Simulation summary

DFT (r2SCAN) run on Ta (space group Im-3m), free-standing 1.81 nm thick (111) film, 19 atomic layers (remark: magnetic here, unlike the bulk, perhaps spuriously; functionals differ widely on its moments) finished: max. site magnetic moment = 0.68 Bohr magnetons, minimum local magnetic moment (negative if antiparallel to the largest) = -0.24 Bohr magnetons, Σμ_i over all atoms in the 19-atom cell = 1.55 Bohr magnetons
DFT-PBEsol run on cobalt (space group P63/mmc, #194), freestanding 0.74 nm (11-20) film, number of atomic layers N = 6 finished: max. site magnetic moment = 1.86 Bohr magnetons, minimum local magnetic moment (negative if antiparallel to the largest) = 1.58 Bohr magnetons, Σμ_i over all atoms in the 12-atom cell = 20.20 Bohr magnetons
RPBE on rescaled r2SCAN geometries run on rhodium (space group Fm-3m, #225), free-standing [111] nanowire (d = 0.43 nm), 7 atoms/cell (remark: functionals differ widely on its moments; another spin state competes) finished: max. site magnetic moment = 1.29 Bohr magnetons, minimum local magnetic moment (negative if antiparallel to the largest) = 0.86 Bohr magnetons, Σμ_i over all atoms in the 7-atom cell = 8.60 Bohr magnetons
DFT (r2SCAN) run on ruthenium aluminide (space group Pm-3m, #221), free-standing [100] nanowire (d = 0.58 nm), wire stoichiometry Al3Ru3, 6 atoms in the 1D unit cell (remark: magnetic here, unlike the bulk, perhaps spuriously) finished: max. site magnetic moment = 0.59 Bohr magnetons, minimum local magnetic moment (negative if antiparallel to the largest) = -0.03 Bohr magnetons, Σμ_i over all atoms in the 6-atom cell = 1.59 Bohr magnetons